Calculated properties

## AgNbZr₂, (110)-oriented slab, thickness ~7 Å, Cd replacing the outermost Ag atoms
HSE06 results
calculated E_gap: 0.00 eV